Simulation summary

ZrGeO4 in I-4m2, (100) surface, 3.8 Å film
functional: HSE06
calculated smallest direct gap: 5.024 eV

Ge$_{2}$SiC$_{3}$ in Cm, No. 8, (010) surface plane, film 4.8 angstroms in thickness
functional: LDA
remark: doubtful: it includes the strain energy of another functional's geometry
γ$_{surf}$: 1.49 J/m^2

WMoS$_{2}$Te$_{2}$ in P3m1, No. 156, bismuth substitutional on tungsten, on 1 of 4 sublattice sites
functional: MACE-MPA-0 (machine-learned potential)
remark: doubtful: it includes the strain energy of another functional's geometry
substitution energy E$_{sub}$: 3.36 eV

hexagonal close-packed ruthenium, (11-20) surface plane, film 9.5 angstroms in thickness
functional: EAM (force field)
γ$_{surf}$: 3.16 J/m^2